Simulation summary

Within r²SCAN, TaPt9Cu2 (P4/mmm) is found to have a ΔHf of -0.36 eV/atom.
Within r²SCAN+U, rhombohedral Li4Fe3GaO8 (R-3m) is found to have a ΔHf of -2.00 eV/atom.
Within r²SCAN, tetragonal Sc5ZrCo4 (P4/mmm) is found to have a ΔHf of -0.23 eV/atom.
Within r²SCAN+rVV10, monoclinic C6ON4 (P2_1/c) is found to have a ΔHf of 0.56 eV/atom.
Within r²SCAN, trigonal CsLuCr2O8 (P-3m1) is found to have a ΔHf of -2.41 eV/atom.
K3TlCl4 (I4/mmm) was studied in r²SCAN+rVV10, where its ΔHf equals -2.01 eV/atom.
Within r²SCAN+U, monoclinic NaLiPu2Br8 (P2/m) is found to have a ΔHf of -1.88 eV/atom.
monoclinic RbOsNbO6 (Cm) was studied in r²SCAN, where its ΔHf equals -2.00 eV/atom.
tetragonal CrPd12Sb3 (P4/mmm) was studied in r²SCAN, where its ΔHf equals -0.32 eV/atom.
Within r²SCAN+U, cubic Rb4BaMn3F12 (Im-3m) is found to have a ΔHf of -3.13 eV/atom.
monoclinic Rh3Pt (C2/m) was studied in r²SCAN, where its ΔHf equals -0.01 eV/atom.
PtTe2I (C2/m) was studied in r²SCAN+rVV10, where its ΔHf equals -0.35 eV/atom.
monoclinic CeGaSe2 (P2_1/m) was studied in r²SCAN, where its ΔHf equals -1.50 eV/atom.
monoclinic Ba2PaScAs4 (P2/m) was studied in r²SCAN+rVV10, where its ΔHf equals -1.40 eV/atom.
Within r²SCAN, monoclinic MnNi3Cu4 (C2/m) is found to have a ΔHf of -0.01 eV/atom.
monoclinic Pd8PTe2 (C2/m) was studied in r²SCAN, where its ΔHf equals -0.31 eV/atom.